DFT results

Within r2SCAN+rVV10, the band of the umbrella of CH3 bonded to Si (2 modes per cell) at the reacting site after the step SiMe2(NMe2)2 → SiMe2(NMe2)* + NMe2* on adsorbate-free (0001) surface of the α polymorph of Al2O3 (cell area 1.4 nm²) (remark: such values missed their lab check in r2SCAN+rVV10; other bonds also changed, which the equation doesn't show; the product may have lower forms) is found to have a harmonic band position averaged over modes with intensities as weights of 1282 cm⁻¹ and an ω_harm (D in place of H) of 1013 cm⁻¹.
Within r²SCAN, the H_i defect in zinc-blende boron arsenide (total spin moment of 0 μB in the +1 charge state and 1 μB in the 0 charge state) (remark: such barriers missed their lab check, and real ones can be far lower) is found to have a Marcus-theory energy barrier to electron capture, initial charge +1 of 0.98 eV, a classical hole capture barrier at charge 0 from the configuration coordinate diagram of 0.08 eV and a hole capture barrier from Marcus theory (initial charge state 0) of 0.03 eV.
Within rev-vdW-DF2, CH3CH(CH3)OH adsorbed on Ru(0001) precovered with 1.9 (Cp) per nm² (1.59 nm² cell) (remark: this method missed its lab check on clean surfaces) is found to have an adsorption energy (negative values indicate binding) of -0.71 eV.
the reaction Al(CH3CH(CH2)CH3)3Cl* → Al(CH3CH(CH2)CH3)3* + Cl* on Al-terminated D023-ZrAl3(110) was studied in harmonic transition-state theory on RPBE//rev-vdW-DF2 (remark: a reactant or product has no intact minimum), where its log₁₀ of the forward rate constant k_f (s⁻¹) at 200 °C equals 8.1, its log₁₀ of the forward rate constant k_f (s⁻¹) at 300 °C equals 9.0 and its log₁₀ of the forward rate constant k_f (s⁻¹) at 400 °C equals 9.6.
An O atom (bonded to 1 Si at 1.59 Å and 1 Hf at 2.08 Å with an angle of 131°; 2.5 Å from the defect's centre; 0.5 Å into the amorphous SiO2 from the interface) at interstitial H (charge -1; 0.4 Å into the amorphous SiO2 from the interface) in a stack of bilayer of a-HfO2 on top of a-SiO2 was studied in HSE06 ΔSCF (remark: atoms' shifts narrowly missed their lab check; one small model of the interface; includes a wider rearrangement of the stack), where its O 1s CLS vs. the same atom with the defect absent equals -0.15 eV.
Within RPBE//rev-vdW-DF2, the SiH2Cl2* → SiH2Cl* + Cl* step on a NiSi(111) slab with Ni/Si termination and 1.3 iPr-amd per nm² already adsorbed (1.54 nm² cell, iPr-amd: N,N'-diisopropylacetamidinate) is found to have a reverse barrier height, E_b,rev, from products at infinite separation on the surface of 1.72 eV and an E_a,app (from the gas-phase reactant) of 1.23 eV.
Within GGA-PBEsol, the band of the bend of OH bonded to Si (the lower in wavenumber of 2 such; one mode per cell) at the reacting site after the step O-H* + HfCl4 → O-HfCl3* + HCl on α-quartz SiO2(10-10) with a vicinal OH density of 7.6 per nm² (cell area 1.3 nm²) (remark: not checked against measurements; the product may have lower forms) is found to have an absolute IR intensity A per cell (E-field perpendicular to the surface) of 20 km/mol.
monoclinic (P21/c) HfO2 with Si on 3.12% of the cation sites and Ce on 3.12% of the cation sites (stress-free, one quasi-random Hf30SiCeO64 cell) was studied in HSE06 on r2SCAN+rVV10 geometries (remark: not checked against measurements), where its ΔE vs. Pca2_1 equals -64.6 meV per formula unit.
interstitial O in amorphous In-Zn oxide (In:Zn = 2:1) (at a site where it rests at charge 0 as a peroxide ion, with O bonded to In at 2.16 Å, In at 2.36 Å, In at 2.43 Å, In at 2.57 Å, and O bonded to In at 2.20 Å, In at 2.31 Å, Fermi level at the conduction band minimum, against ½O2) was studied in r²SCAN (remark: a learned potential made the glass; not checked against measurements, and a related check on crystals missed; one site in one model), where its defect formation energy E^f[X^q] for q = -2 equals -0.30 eV.
N on O's site in rutile SnO2 [P42/mnm] (net spin 1 μB at charge 0 and 0 μB at charge -1) was studied in r2SCAN + one-dimensional multiphonon theory with HSE06 coupling (remark: other routes probably dominate; depends on where the coupling is taken; such values missed their lab check badly, and real capture can be far faster), where its electron capture cross section by direct multiphonon emission at room temperature for the defect in charge state 0 equals 3.5e-22 cm².
As substituting for Si at the C-core vacancy-type Frank partial dislocation in silicon carbide [No. 186] (4H polytype, b = 1/4[0001], u = ⟨11-20⟩, stacking-fault plane (0001), lowest-energy core model found, linear defect density 1 per 12.3 Å) was studied in HSE06 on r2SCAN geometries (remark: the same calculation in r2SCAN missed its lab check in Si), where its E_b to the dislocation (E_b > 0 attractive), E_F − E_VBM = 0.74 eV equals 0.27 eV and its E_b to the dislocation (E_b > 0 attractive), E_F − E_VBM = 2.27 eV equals 0.70 eV.
The Ti-H pair (Ti on Al's site and interstitial H) in RuAl [Pm-3m] (CsCl type structure, 108-site supercell, 1.90 Å apart, sharing 2 host neighbours, H beside 2 Ru and 1 Al) was studied in r²SCAN, where its nearest H–Ru separation equals 1.68 Å.
Within ωB97M-V/SMD//B3LYP-D4, the aqueous cleavage of the Si-O bond of Si(OH)3-OB(OH)3⁻ (a cluster model of borosilicate glass) by F⁻ with NH4⁺ (extra explicit H2O: 3, etchant: 1 mol/L, preassociated, mechanism: associative) (remark: this method missed its lab check) is found to have a gas-phase electronic contribution to ΔG‡ at 25 °C of -82.9 kJ/mol, a continuum solvation contribution to ΔG‡ at 25 °C of 45.0 kJ/mol, a ΔZPE‡ at 25 °C of 18.7 kJ/mol, a thermal enthalpy part of the Gibbs energy barrier at 25 °C of -6.2 kJ/mol and an entropy correction (-TΔS) to the Gibbs activation energy at 25 °C of 69.4 kJ/mol.
The Pt_Mg defect in Zn3MgSe4 [No. 215] (alloy with an ordered atomic arrangement) was studied in DD-RSH-CAM (remark: spin-orbit coupling matters here, and is left out; less sure for a partly filled d or f shell), where its (+/0) CTL above the VBM equals 1.05 eV, its (+/0) CTL below the CBM equals 2.32 eV, its (0/−) CTL above the VBM equals 2.15 eV and its (0/−) CTL below the CBM equals 1.22 eV.
Within transition-state theory on r2SCAN+rVV10, the etch step (*NH)2(*O)Si(OH) + HF(g) + NH3(g) → (*NH)2SiF(OH) + *OH + NH3(g) (HF breaking the Si-O back bond, with NH3 as the proton's relay) on amorphous Si2N2O surface with 1.7 NH2/nm², 3.4 OH/nm² and 3.4 NH/nm² (Si site with initial bond lengths Si-O 1.62, 1.66 Å and Si-N 1.70, 1.73 Å, breaking the 1.66 Å bond, 1.18 nm² cell) (remark: this method missed its lab check on barriers; a higher saddle may lie on the way; a proton is already shared or passed in the adsorbed state; its edge-sharing tetrahedra may be unusually reactive; one patch of a glass that a learned potential made; one site of one small amorphous model; the surface is metastable, as it has a lower form) is found to have a log10 of the rate constant in s⁻¹ for reaction from the adsorbed state at 25 °C of -11.7, a log10 of the rate constant in s⁻¹ for reaction from the adsorbed state at 250 °C of -1.3 and a log10 of the rate constant in s⁻¹ for reaction from the adsorbed state at 600 °C of 4.3.
H interstitial in an amorphous In-W mixed oxide (In:W = 5:1 by moles of metal) (charge -1, hydroxyl O bonded to In at 2.16, 2.19 and 2.51 Å, next O at 1.96 Å from H) was studied in r²SCAN (remark: a learned potential made the glass; this method's wavenumbers just missed their lab check), where its O-H stretching frequency in the harmonic approximation equals 3525 cm⁻¹, its length of the O–H bond equals 0.977 Å and its Bader charge on H equals 0.62 e.